PBEsol ΔSCF on r²SCAN+rVV10 geometries run on clean Ru(0001), surface Ru atom (bonded to H and 9 Ru, and to C of the adsorbate; level with the adsorbate-free surface's top heavy atom) beside intact adsorbed CH2, adsorbate coverage of 0.99 per nm² finished: core-level Ru 3d5/2 binding energy (from the Fermi level, calibrated to one measured line) = 279.82 eV, core-level Ru 3d5/2 binding-energy shift (relative to the substrate's own line) = -0.17 eV
RPBE ΔSCF on r²SCAN+rVV10 geometries run on bare RuAl(110), surface Ru atom (bonded to 6 Al and 4 Ru, and to C of the adsorbate; 0.1 Å above the adsorbate-free surface's top heavy atom) beside reacted SiMe3(OMe) (split into C3H9OSi (on Al and Ru) and CH3 (on Al and Ru)), coverage 1.00 per nm² (remark: its lab check passed, but had no case like this; its calibration, in a metal, may not carry over; other products may be lower) finished: core-level Ru 3d5/2 binding energy (from the Fermi level, calibrated to one measured line) = 278.81 eV